We ran r2SCAN molecular dynamics on one impact of a neutral 25 eV F atom on adsorbate-free monoclinic HfO₂(1̄11) (normal incidence, impact line 0.80 Å from an O atom 1.2 Å below the top and 1.59 Å from a Hf atom 1.2 Å below the top, slab at 0 K) (remark: one trajectory, not a mean) and found that its kinetic energy of the atoms that stay (at the run's end, after 310 fs) is 10.14 eV, its gain in potential energy (at the run's end, after 310 fs) is 7.58 eV and its energy carried off by the damping that stands for the surrounding solid (at the run's end, after 310 fs) is 7.28 eV.